According to transition-state theory on rev-vdW-DF2//r2SCAN+rVV10, bis(tert-butylimido)bis(dimethylamido)molybdenum adsorbed on a full inhibitor layer of butanethiol (bound by BuSH → C4H9S* + ½ H2; 6.1 per nm²) on bare (110) face of tungsten (in-plane cell area 1.48 nm², pressure of the gas 10 Pa) (remark: not checked against measurements; with estimated vibrations) has a log10 of the equilibrium site occupancy (fraction of sites) by the intact molecule at 250 °C, neglecting reactions of -11.8.
According to transition-state theory on r2SCAN+rVV10, H2O adsorbed on a full inhibitor layer of butanal (bound by butanal → C4H7O* + ½ H2; 5.6 per nm²) on bare TiN(100) (1.78 nm² cell, gas at 10 Pa) (remark: this method missed its lab check on layers' densities and losses; includes a rearrangement of the surface) has a log10 of the equilibrium site occupancy (fraction of sites) by the intact molecule at 250 °C, neglecting reactions of -2.6.